Calculated properties

Compound & Symmetry & System & Theory & Minimum plasma energy over polarizations [eV] & Second-highest principal plasma energy divided by the highest & R at 633 nm [%] & Q_LSP (−ε′/ε″) at 633 nm & L* & a* (redness/greenness) \\
\hline
Al5Be20Ni2Mn3 & C2 & wavelength: 633, thickness: 10 & r2SCAN meta-GGA & 1.22 & 0.83 & 50 & 0.00 & 75 & 1 \\